{"formula": "S substituting for Al at the (101)[010] symmetric tilt grain boundary in θ-CuAl2", "case": "4.34 solute atoms per nm²", "xc": "r²SCAN", "remark": "a lower structure of the clean boundary exists", "nearest-neighbour S–Al spacing (minimum) [Å]": 2.34, "nearest-neighbour S–Cu spacing (minimum) [Å]": 2.48, "Bader charge on the sulfur solute [e]": -1.69, "Δδ_n (normal expansion, relative to clean GB) [Å]": 0.26}
{"formula": "reaction Ru(dmpd)2* → Ru(CH3C(CH)CHC(CH2)CH3)(dmpd)* + H* on Ru(0001) precovered with 10.1 H per nm²", "case": "1.59 nm² cell, dmpd: 2,4-dimethylpentadienyl", "xc": "harmonic transition-state theory on r²SCAN+rVV10//rev-vdW-DF2", "remark": "the same calculation in rev-vdW-DF2 missed its lab check on clean surfaces' barriers; the barrier may be too high, as the path starts above the reactants' lowest state; the search may have missed a lower arrangement of the layer; only an estimate, as no saddle converged; may be too fast, as any rise to the separated fragments isn't counted", "lg(k_fwd/s⁻¹) at 200 °C": 10.0, "lg(k_fwd/s⁻¹) at 300 °C": 10.5, "lg(k_fwd/s⁻¹) at 400 °C": 10.8}
{"formula": "isolated system of one neutral yttrium atom and one neutral antimony atom", "case": "classical trajectories on the repulsive branch of the lowest potential curve found, at the stated c.m. energy", "xc": "scalar-relativistic LDA", "remark": "not checked against measurements", "momentum transfer cross-section σ_mt at a collision energy of 100 eV [Å²]": 5.46, "momentum transfer cross-section σ_mt at a collision energy of 300 eV [Å²]": 3.37, "momentum transfer cross-section σ_mt at a collision energy of 1000 eV [Å²]": 1.86, "momentum transfer cross-section σ_mt at a collision energy of 3000 eV [Å²]": 0.989}
{"formula": "hafnium silicate (HfSiO4)", "sg": "I4_1/amd, #141", "case": "vacant Si site, charge -2, spin 1, about C2 symmetry, nucleus: O with 2 Hf at 1.93 to 1.98 Å, 2.58 Å from the atom with the most spin, mean of 2 alike", "xc": "HSE06", "remark": "this charge is never the stable one", "isotropic hyperfine parameter a for ¹⁷O [MHz]": -7.58, "¹⁷O dipolar hyperfine coupling T (A∥ = a_iso + 2T) [MHz]": -2.12, "¹⁷O C_Q [MHz]": 1.74, "η_Q": 0.15, "site spin magnetisation (Voronoi-cell integration) [electrons]": 0.033, "l = 0 projected spin population in the atom's PAW sphere [electrons]": 0.002}